Calculated properties

## the reaction SiH2Cl2* → SiHCl2* + H* on Si-terminated PtSi(011) (axes b < a < c) precovered with 6.3 Cl per nm², 1.58 nm² cell
optB88-vdW//rev-vdW-DF2 results
remark: the same calculation in rev-vdW-DF2 missed its lab check on clean surfaces' barriers; the surface itself rearranges; it binds differently on the clean surface
change in transition-state energy from the clean surface, with both energies relative to the gas: 0.69 eV

## the reaction H2* → 2 H* on Si-terminated Mo3Si(110) precovered with 8.9 Si per nm², 1.35 nm² cell
rev-vdW-DF2 results
remark: this method missed its lab check on clean surfaces' barriers; DFT didn't follow the whole path; it binds differently on the clean surface
change in transition-state energy from the clean surface, with both energies relative to the gas: 0.48 eV

## splitting of SiH(CH₃)₃* into SiH(CH₃)₂* and CH₃* on the (0001) face of ruthenium with preadsorbed chlorine at 5.9 × 10¹⁴ cm⁻², 1.02 nm² cell
optB88-vdW//rev-vdW-DF2 results
remark: the same calculation in rev-vdW-DF2 missed its lab check on clean surfaces' barriers; the barrier may be too high, as the path starts above the reactants' lowest state; only an estimate, as no saddle converged; the clean surface's value is doubtful
change in transition-state energy from the clean surface, with both energies relative to the gas: -0.53 eV

## reaction AlH3(N(CH3)3)* → AlH2(N(CH3)3)* + H* on Ir(111) precovered with 1.9 hfac per nm², 1.61 nm² cell, hfac: hexafluoroacetylacetonate
optB88-vdW//rev-vdW-DF2 results
remark: the same calculation in rev-vdW-DF2 missed its lab check on clean surfaces' barriers; the clean surface's value is doubtful; the clean surface's cell may differ in width
change in transition-state energy from the clean surface, with both energies relative to the gas: -0.54 eV

## reaction H₂* + Cl* → HCl* + H* on Al/Sc-terminated Al₃Sc(111) precovered with 8.6 Cl per nm², 1.16 nm² cell
rev-vdW-DF2 results
remark: this method missed its lab check on clean surfaces' barriers; it binds differently on the clean surface
change in transition-state energy from the clean surface, with both energies relative to the gas: 0.69 eV

## surface step MoO₂Cl₂* + Al* → MoO₂Cl* + AlCl* on an Mo(110) slab carrying 14.3 preadsorbed Al atoms per nm², 1.12 nm² cell
RPBE//rev-vdW-DF2 results
remark: the barrier may be too low, as DFT didn't follow the whole path; the clean surface was searched harder than the layer
change in transition-state energy from the clean surface, with both energies relative to the gas: 1.22 eV

## dissociation of adsorbed H₂O₂ into adsorbed OOH and H on CO-precovered Rh(111) (9.9 CO per nm²), 1.01 nm² cell
r2SCAN+rVV10//rev-vdW-DF2 results
remark: the same calculation in rev-vdW-DF2 missed its lab check on clean surfaces' barriers; the slab's lower magnetic state isn't used; the clean surface's value is doubtful
change in transition-state energy from the clean surface, with both energies relative to the gas: 0.44 eV

## the reaction AlH(CH3)2* → Al(CH3)2* + H* on Al/Co-terminated CoAl(110) precovered with 6.6 Cl per nm², 0.91 nm² cell
optB88-vdW//rev-vdW-DF2 results
remark: the same calculation in rev-vdW-DF2 missed its lab check on clean surfaces' barriers; it binds differently on the clean surface
change in transition-state energy from the clean surface, with both energies relative to the gas: 0.69 eV

## the reaction SiH4* → SiH3* + H* on Co/Si-terminated CoSi(100) precovered with 4.3 PF3 per nm², 1.17 nm² cell
r2SCAN+rVV10//rev-vdW-DF2 results
remark: the same calculation in rev-vdW-DF2 missed its lab check on clean surfaces' barriers; the slab's lower magnetic state isn't used; the clean surface's value is doubtful
change in transition-state energy from the clean surface, with both energies relative to the gas: 0.04 eV

## reaction Ni(CH2CHCH2)(Cp)* → Ni(cyclo[CCHCHCHCH])(CH2CHCH2)* + H* on Al/Ni-terminated NiAl(110) precovered with 22.4 Ni per nm², 0.94 nm² cell
r2SCAN+rVV10//rev-vdW-DF2 results
remark: the same calculation in rev-vdW-DF2 missed its lab check on clean surfaces' barriers; the barrier may be too high, as the path starts above the reactants' lowest state; may include the slab's own magnetism; only an estimate, as no saddle converged; it binds differently on the clean surface
change in transition-state energy from the clean surface, with both energies relative to the gas: -2.51 eV

## splitting of surface-bound SiH₃N(CH₃)₂ into surface-bound SiH₂N(CH₃)₂ and one hydrogen adatom on the Si termination of C54-TiSi₂(111) precovered with CH₃CH(CH₃)O at an areal density of 4.4 nm⁻², 1.36 nm² cell
rev-vdW-DF2 results
remark: this method missed its lab check on clean surfaces' barriers; the layer has a lower arrangement that the search missed; the surface itself rearranges; counts from the reactant's rearranged layer; the top may be too high, as its layer is in a higher form than the reactant's; the search may have missed a lower arrangement of the layer; it binds differently on the clean surface
change in transition-state energy from the clean surface, with both energies relative to the gas: 2.38 eV

## reaction Cu(P(CH3)3)(acac)* → Cu(P(CH3)3)* + acac* on Al-terminated θ-CuAl2(001) precovered with 15.9 Al per nm², 1.83 nm² cell, acac: acetylacetonate
rev-vdW-DF2 results
remark: this method missed its lab check on clean surfaces' barriers; the saddle has no imaginary mode on a rigid slab; it binds differently on the clean surface; the clean surface's value is doubtful
change in transition-state energy from the clean surface, with both energies relative to the gas: 0.78 eV